a freestanding (001)-oriented antipolar Pbca HfO2 thin film with a thickness of 6 cation layers (a × b × c = 10.0 × 5.2 × 5.0 Å for indexing, unterminated, 1 La_Hf and 1 H_i in a 52 Å² surface cell, dopants in the sub-surface cation layer) was studied in PBEsol on r2SCAN+rVV10 geometries (remark: the same calculation in r2SCAN+rVV10 missed its lab check; includes a move of the H to the surface; includes a rearrangement of a face with the dopants in the middle), where its segregation energy from the film's middle (negative if favorable) equals -0.914 eV per La.